formula; case; functional; remark; result
bare tungsten(110); "MoCl5 adsorbed on a full inhibitor layer of 1,2-ethanedithiol (bound by ethanedithiol → C2H4* + 2 S* + H2; 2.0 per nm²), 1.48 nm² supercell"; transition-state theory on optB88-vdW//r2SCAN+rVV10; "not checked against measurements; with estimated vibrations"; "Arrhenius activation energy of molecular desorption (400 °C) 1.23 eV; log10 of the rate constant of molecular desorption in s⁻¹ (250 °C) 6.8; log10 of the rate constant of molecular desorption in s⁻¹ (400 °C) 9.5; log10 of the rate constant of molecular desorption in s⁻¹ (550 °C) 11.1"
OH-covered wurtzite CoO(0001) (5.7 bridging OH/nm²) as a model for the native oxide on Co; "H2O adsorbed on a full inhibitor layer of acetylacetone (enol) (bound by Hacac + OH* → C5H7O2* + H2O; 2.8 per nm²), 1.40 nm² supercell"; transition-state theory on optB88-vdW//r2SCAN+rVV10; "r2SCAN+rVV10 missed its lab check on layers' densities and losses; includes a rearrangement of the surface; this method nearly closes the oxide's gap"; "Arrhenius activation energy of molecular desorption (250 °C) 1.03 eV; log10 of the rate constant of molecular desorption in s⁻¹ (150 °C) 4.9; log10 of the rate constant of molecular desorption in s⁻¹ (250 °C) 7.3; log10 of the rate constant of molecular desorption in s⁻¹ (350 °C) 8.9; log10 of the rate constant of molecular desorption in s⁻¹ (450 °C) 10.0"
OH-terminated amorphous SiO2 (4.1 OH nm⁻²); "(cyclopentadienyl)tris(dimethylamido)hafnium adsorbed on a full inhibitor layer of butyl(dimethylamino)dimethylsilane (bound by SiMe2(nBu)(NMe2) + H* → SiC6H15* + C2H7N; 2.1 per nm²), less one molecule per cell,, 1.45 nm² supercell"; transition-state theory on r2SCAN+rVV10; "not checked against measurements; one patch of a glass that a learned potential made; the slab has a lower form; with estimated vibrations"; "Arrhenius activation energy of molecular desorption (250 °C) 0.93 eV; log10 of the prefactor of molecular desorption in s⁻¹ (250 °C) 19.1; log10 of the rate constant of molecular desorption in s⁻¹ (150 °C) 8.0; log10 of the rate constant of molecular desorption in s⁻¹ (250 °C) 10.1; log10 of the rate constant of molecular desorption in s⁻¹ (350 °C) 11.5"
a-Si3N4 with 4.3 NH2/nm² and 4.3 NH/nm²; "dichlorobis(cyclopentadienyl)hafnium adsorbed on a full inhibitor layer of acetic acid (bound by AcOH + NH2* → C2H3O2* + NH3; 4.3 per nm²), 1.16 nm² supercell"; transition-state theory on rev-vdW-DF2//r2SCAN+rVV10; "not checked against measurements; one patch of a glass that a learned potential made; the slab has a lower form; with estimated vibrations"; "Arrhenius activation energy of molecular desorption (250 °C) 0.67 eV; log10 of the rate constant of molecular desorption in s⁻¹ (150 °C) 9.6; log10 of the rate constant of molecular desorption in s⁻¹ (250 °C) 11.2; log10 of the rate constant of molecular desorption in s⁻¹ (350 °C) 12.2"
OH-terminated amorphous HfO2 (6.7 OH nm⁻²); "(cyclopentadienyl)tris(dimethylamido)hafnium adsorbed on a full inhibitor layer of bis(dimethylamino)dimethylsilane (bound by SiMe2(NMe2)2 + H* → SiC4H12N* + C2H7N; 1.7 per nm²), less one molecule per cell,, 1.19 nm² supercell"; transition-state theory on optB88-vdW//r2SCAN+rVV10; "not checked against measurements; one patch of a glass that a learned potential made; with estimated vibrations"; "Arrhenius activation energy of molecular desorption (250 °C) 1.60 eV; log10 of the rate constant of molecular desorption in s⁻¹ (150 °C) 0.0; log10 of the rate constant of molecular desorption in s⁻¹ (250 °C) 3.7; log10 of the rate constant of molecular desorption in s⁻¹ (350 °C) 6.1"
amorphous Al2O3 with 7.2 OH per nm²; dichlorodimethylsilane adsorbed, 1.11 nm² cell; transition-state theory on ωB97M-V//r2SCAN+rVV10; "not checked against measurements; one patch of a glass that a learned potential made; the slab has a lower form"; "Arrhenius activation energy of molecular desorption (250 °C) 0.84 eV; log10 of the rate constant of molecular desorption in s⁻¹ (150 °C) 7.7; log10 of the rate constant of molecular desorption in s⁻¹ (250 °C) 9.7; log10 of the rate constant of molecular desorption in s⁻¹ (350 °C) 11.0; log10 of the rate constant of molecular desorption in s⁻¹ (450 °C) 11.9"
bare Ru(0001); "trimethylaluminium adsorbed on a full inhibitor layer of acetic acid (bound by AcOH → C2H3O2* + ½ H2; 7.6 per nm²), 1.57 nm² cell"; transition-state theory on r2SCAN+rVV10; "not checked against measurements; the inhibitors move aside, over an unknown barrier; with estimated vibrations"; "Arrhenius activation energy of molecular desorption (250 °C) 0.85 eV; log10 of the prefactor of molecular desorption in s⁻¹ (250 °C) 18.5; log10 of the rate constant of molecular desorption in s⁻¹ (150 °C) 8.3; log10 of the rate constant of molecular desorption in s⁻¹ (250 °C) 10.3; log10 of the rate constant of molecular desorption in s⁻¹ (350 °C) 11.6"
OH-terminated amorphous TiO2 (4.1 OH nm⁻²); "tetrakis(dimethylamido)hafnium adsorbed on a full inhibitor layer of bis(dimethylamino)dimethylsilane (bound by SiMe2(NMe2)2 + H* → SiC4H12N* + C2H7N; 2.0 per nm²), 1.46 nm² supercell"; transition-state theory on rev-vdW-DF2//r2SCAN+rVV10; "not checked against measurements; one patch of a glass that a learned potential made; with estimated vibrations"; "Arrhenius activation energy of molecular desorption (250 °C) 0.64 eV; log10 of the rate constant of molecular desorption in s⁻¹ (150 °C) 11.4; log10 of the rate constant of molecular desorption in s⁻¹ (250 °C) 12.9"
amorphous WO3 with 4.1 OH/nm² (model of the native oxide on W); RuO4 adsorbed, 1.46 nm² supercell; transition-state theory on optB88-vdW//r2SCAN+rVV10; "not checked against measurements; one patch of a glass that a learned potential made"; "Arrhenius activation energy of molecular desorption (250 °C) 0.58 eV; log10 of the rate constant of molecular desorption in s⁻¹ (150 °C) 8.8; log10 of the rate constant of molecular desorption in s⁻¹ (250 °C) 10.1; log10 of the rate constant of molecular desorption in s⁻¹ (350 °C) 11.0; log10 of the rate constant of molecular desorption in s⁻¹ (450 °C) 11.6"
bare cobalt(0001); "tricarbonyl(trimethylenemethane)ruthenium adsorbed on a full inhibitor layer of (dimethylamino)trimethylsilane (bound by SiMe3(NMe2) → SiC5H14N* + ½ H2; 2.0 per nm²), 1.47 nm² supercell"; transition-state theory on optB88-vdW//r2SCAN+rVV10; "not checked against measurements; it binds more strongly between the inhibitors; rates may be too high at low temperature; with estimated vibrations"; "Arrhenius activation energy of molecular desorption (250 °C) 0.74 eV; log10 of the rate constant of molecular desorption in s⁻¹ (150 °C) 8.8; log10 of the rate constant of molecular desorption in s⁻¹ (250 °C) 10.5; log10 of the rate constant of molecular desorption in s⁻¹ (350 °C) 11.6"
bare platinum(111); dimethylbis(methylcyclopentadienyl)hafnium adsorbed, 1.07 nm² supercell; transition-state theory on rev-vdW-DF2//r2SCAN+rVV10; "this method missed its lab check on desorption; a lower, reacted state exists; its electronic state is in doubt"; "Arrhenius activation energy of molecular desorption (250 °C) 1.66 eV; log10 of the rate constant of molecular desorption in s⁻¹ (150 °C) 0.0; log10 of the rate constant of molecular desorption in s⁻¹ (250 °C) 3.8; log10 of the rate constant of molecular desorption in s⁻¹ (350 °C) 6.3; log10 of the rate constant of molecular desorption in s⁻¹ (450 °C) 8.2"
O-covered TiN(111) (1 ML O in the sites the next N layer would occupy), 1/3 of the O carrying H; MoOCl4 adsorbed, 0.93 nm² supercell; transition-state theory on rev-vdW-DF2//r2SCAN+rVV10; "not checked against measurements; includes a rearrangement of the surface"; "Arrhenius activation energy of molecular desorption (250 °C) 1.42 eV; log10 of the rate constant of molecular desorption in s⁻¹ (150 °C) 1.2; log10 of the rate constant of molecular desorption in s⁻¹ (250 °C) 4.5; log10 of the rate constant of molecular desorption in s⁻¹ (350 °C) 6.6; log10 of the rate constant of molecular desorption in s⁻¹ (450 °C) 8.2"
bare copper(111); 2,2,6,6-tetramethyl-3,5-heptanedione (enol) adsorbed, 1.48 nm² supercell; transition-state theory on optB88-vdW//r2SCAN+rVV10; not checked against measurements; "Arrhenius activation energy of molecular desorption (250 °C) 0.87 eV; log10 of the rate constant of molecular desorption in s⁻¹ (150 °C) 6.7; log10 of the rate constant of molecular desorption in s⁻¹ (250 °C) 8.7; log10 of the rate constant of molecular desorption in s⁻¹ (350 °C) 10.1; log10 of the rate constant of molecular desorption in s⁻¹ (450 °C) 11.0"
bare molybdenum(110); "bis(acetylacetonato)dioxomolybdenum adsorbed on a full inhibitor layer of acetic acid (bound by AcOH → C2H3O* + O* + ½ H2; 3.9 per nm²), 1.54 nm² supercell"; transition-state theory on r2SCAN+rVV10; "not checked against measurements; with estimated vibrations"; "Arrhenius activation energy of molecular desorption (250 °C) 3.32 eV; log10 of the prefactor of molecular desorption in s⁻¹ (250 °C) 22.2; log10 of the rate constant of molecular desorption in s⁻¹ (150 °C) -17.4; log10 of the rate constant of molecular desorption in s⁻¹ (250 °C) -9.8; log10 of the rate constant of molecular desorption in s⁻¹ (350 °C) -4.7"
hydroxylated monoclinic ZrO2(-111) with 4.5 bridging OH nm⁻²; "bis(ethylcyclopentadienyl)ruthenium adsorbed on a full inhibitor layer of acetic acid (bound by AcOH + OH* → C2H3O2* + H2O; 4.5 per nm²), less one molecule per cell,, 1.33 nm² supercell"; transition-state theory on optB88-vdW//r2SCAN+rVV10; "not checked against measurements; with estimated vibrations"; "Arrhenius activation energy of molecular desorption (250 °C) 1.19 eV; log10 of the rate constant of molecular desorption in s⁻¹ (150 °C) 4.1; log10 of the rate constant of molecular desorption in s⁻¹ (250 °C) 6.8; log10 of the rate constant of molecular desorption in s⁻¹ (350 °C) 8.6"
AlN(0001) slab in which three of every four top aluminum atoms carry NH2 and the fourth carries NH3; (benzene)(1,3-cyclohexadiene)ruthenium adsorbed, 1.00 nm² supercell; transition-state theory on optB88-vdW//r2SCAN+rVV10; "not checked against measurements; the polar slab has an unscreened field"; "Arrhenius activation energy of molecular desorption (250 °C) 0.64 eV; log10 of the rate constant of molecular desorption in s⁻¹ (150 °C) 9.6; log10 of the rate constant of molecular desorption in s⁻¹ (250 °C) 11.1; log10 of the rate constant of molecular desorption in s⁻¹ (350 °C) 12.1; log10 of the rate constant of molecular desorption in s⁻¹ (450 °C) 12.8"
bare (100)-oriented Ge surface reconstructed into a p(2×2) pattern of tilted dimers; SiHCl3 adsorbed, 1.28 nm² supercell; transition-state theory on optB88-vdW//r2SCAN+rVV10; not checked against measurements; "Arrhenius activation energy of molecular desorption (250 °C) 0.42 eV; log10 of the rate constant of molecular desorption in s⁻¹ (150 °C) 11.0; log10 of the rate constant of molecular desorption in s⁻¹ (250 °C) 12.0; log10 of the rate constant of molecular desorption in s⁻¹ (350 °C) 12.6; log10 of the rate constant of molecular desorption in s⁻¹ (450 °C) 13.0"
bare tetragonal W2N(001), of the β-Mo2N type; (dimethylamino)trimethylsilane adsorbed, 1.46 nm² supercell; transition-state theory on optB88-vdW//r2SCAN+rVV10; "not checked against measurements; its electronic state is in doubt; the slab has a lower form"; "Arrhenius activation energy of molecular desorption (250 °C) 1.43 eV; log10 of the rate constant of molecular desorption in s⁻¹ (150 °C) 2.9; log10 of the rate constant of molecular desorption in s⁻¹ (250 °C) 6.2; log10 of the rate constant of molecular desorption in s⁻¹ (350 °C) 8.4; log10 of the rate constant of molecular desorption in s⁻¹ (450 °C) 9.9"